{"compound": "Zr2PdGe2(100)", "space_group": "P4/mbm", "system": "6.6 Å film", "method": "GGA-PBEsol", "WF [eV]": 3.59}
{"compound": "RhPt2Bi4(001)", "space_group": "C2/m", "system": "18.2 Å film", "method": "vdW-DF2", "density of states within about 0.2 eV of the Fermi energy [states/eV per atom]": 0.537}
{"compound": "Ga2S2Te", "space_group": "Cc", "system": "(010) surface, 10.4 Å film", "method": "HSE", "E_vac − E_CBM [eV]": 4.27}
{"compound": "Ni6AuZn5", "space_group": "P2/m", "system": "(001) surface, 6.2 Å film", "method": "HSE", "computed band-gap energy [eV]": 0.00}